With DFT-r2SCAN, we obtain for an O atom (bonded to 1 In and 2 Ga; 3.44 Å from the defect) at an O vacancy (charge 0; the missing O was bonded to 2 Ga and 1 Zn; nearest metals Zn at 1.5 Å, Ga at 1.5 Å, Ga at 2.6 Å, In at 3.3 Å and In at 3.8 Å) in underdense amorphous InGaZnO4 of density 5.24 g/cm³ (remark: not checked against measurements; a learned potential made the glass; includes a lasting rearrangement of the glass; with the core hole its sign may differ) a ΔEB(O 1s, initial state) with respect to the pristine-film O average of 0.13 eV and an O 1s BE shift (initial state only, same atom, defective minus pristine) of 0.05 eV.